First-principles data

Within optB88-vdW//rev-vdW-DF2, the reaction cyclo[C(CH3)(O)CHCHCHCH]* → (MeCp)* + O* on Rh(100) (remark: not checked against measurements) is found to have a reaction energy E_rxn, non-interacting separate adsorbates of -0.69 eV.
the reaction Hf(N(CH3)2)3(NH)* → Hf(HN(CH3)2)(N(CH3)2)2N* on Hf/N-terminated HfN(100) was studied in optB88-vdW//rev-vdW-DF2 (remark: this method puts whole depositions too far uphill), where its reaction energy E_rxn, non-interacting separate adsorbates equals 0.76 eV.
Within RPBE//rev-vdW-DF2, the cleavage of HI* to H* + I* on Mo(110) with a preadsorbed Br adlayer of areal density 6.2 nm⁻² (supercell area of 1.12 nm²) (remark: not checked against measurements) is found to have a reaction energy E_rxn, non-interacting separate adsorbates of -2.13 eV.
the reaction SiBrCl* → SiBr* + Cl* on Si-terminated ZrSi2(021) (axes c < a < b) was studied in RPBE//rev-vdW-DF2 (remark: not checked against measurements), where its reaction energy E_rxn, non-interacting separate adsorbates equals -0.81 eV.
Within r2SCAN+rVV10//rev-vdW-DF2, the reaction Al(CH3CH(CH2)CH3)2(dmap)* → Al(CH3CH(CH2)CH3)(dmap)* + CH3CH(CH2)CH3* on Al-terminated Ni2Al3(10-11) (dmap: 1-dimethylamino-2-propoxide) (remark: this method puts whole depositions too far uphill) is found to have a reaction energy E_rxn, non-interacting separate adsorbates of -0.80 eV.
Within r2SCAN+rVV10//rev-vdW-DF2, the SiH3CH3* → SiH2CH3* + H* elementary reaction on Si-terminated PtSi ((011) facet, axes b < a < c) with an F precoverage of 7.6 per nm² (supercell area of 1.58 nm²) (remark: not checked against measurements; the surface itself rearranges; the layer rearranges into a lower form than its reference; it may split as it lands; an adsorbed state may be short-lived; the layer has a lower arrangement that the search missed; may include a further rebuilding of the surface) is found to have a reaction energy E_rxn, non-interacting separate adsorbates of -0.12 eV.
Within r2SCAN+rVV10//rev-vdW-DF2, the decomposition Si(CH3)3* → Si(CH3)2* + CH3* on θ-CuAl2(101) with Al/Cu termination (remark: not checked against measurements) is found to have a reaction energy E_rxn, non-interacting separate adsorbates of 0.13 eV.
Within r2SCAN+rVV10//rev-vdW-DF2, SiH3Cl* dissociation to SiH2Cl* + H* on the (110) face of Si-terminated Mo3Si carrying 3.7 N(CH3)2 per nm² (supercell area of 1.35 nm²) (remark: not checked against measurements; an adsorbed state may be short-lived; the layer rearranges into a higher form than its reference, and a lower one may exist; the search may have missed a lower arrangement of the layer) is found to have a reaction energy E_rxn, non-interacting separate adsorbates of 0.27 eV.
the reaction H2* → 2 H* on Co/Si-terminated CoSi(100) precovered with 17.9 H per nm² (1.17 nm² cell) was studied in r2SCAN+rVV10//rev-vdW-DF2 (remark: not checked against measurements; the slab's lower magnetic state isn't used), where its reaction energy E_rxn, non-interacting separate adsorbates equals -0.14 eV.
The reaction N-H* + VCl4 → N-VCl3* + HCl (first ligand exchange) on β-Si3N4(0001) with 6.0 surface NH2 and 6.0 surface NH species per square nanometre (1.50 nm² supercell) was studied in HSE06-D3(BJ)//r2SCAN+rVV10 with a ωB97M-V cluster correction (remark: not checked against measurements; other bonds change too), where its reaction energy from separated reactants to separated products equals -0.53 eV, its pre-desorption reaction energy, from separated reactants to adsorbed products equals -1.29 eV and its energy cost of desorbing the gaseous product from the surface equals 0.76 eV.
the reaction SiBr2* → SiBr* + Br* on Sc/Si-terminated ScSi(010) (axes c < a < b) was studied in r2SCAN+rVV10//rev-vdW-DF2 (remark: not checked against measurements; an adsorbate has partly split), where its reaction energy E_rxn, non-interacting separate adsorbates equals -1.47 eV.
Within r2SCAN+rVV10, the reaction As-Se + NH3 → As-NH2 + H-Se of one molecule with one As-Se bond in amorphous phase of As2Se3 (for one 2.46 Å As–Se bond chosen for its low-energy transition state, attacked As coordinated by 3 Se, leaving Se by 2 As, As–Se–As angle 91°) (remark: this method missed its lab check on reaction energies; a learned potential made the glass) is found to have a ΔE_r with respect to the isolated gas molecule and the empty glass host (exothermic if < 0) of 0.42 eV.